First-principles data

According to WC, LaHf2Zn3In6 [C2/m] (remark: doubtful: it includes the strain energy of another functional's geometry) has an excess enthalpy over a mechanical mixture of P4/mmm HfZnIn2 and P4/mmm LaZnIn2 of 9.128 meV atom⁻¹.